Q: What does HSE06+SOC give for hexagonal BaPt (P63/mmc)?
A: The intrinsic carrier concentration at 300 K is 4.4e+20 per cm³, the intrinsic carrier concentration at 600 K is 5e+20 per cm³ and the intrinsic carrier concentration at 900 K is 6.1e+20 per cm³.

Q: What does DFT-r2SCAN give for tetragonal MgGaAlO4 (P4122)?
A: The ordinary index of refraction no (E ⊥ c) is 1.800 and the refractive index nc (E ∥ c) is 1.800.